the reaction Si3H8* → SiH3SiHSiH3* + H* on Si-terminated Mo3Si(110) precovered with 3.0 CO per nm², 1.35 nm² cell
functional: optB88-vdW//rev-vdW-DF2
remark: the same calculation in rev-vdW-DF2 missed its lab check on clean surfaces' barriers; an adsorbate has partly split
reverse activation barrier from the separately adsorbed products: 0.67 eV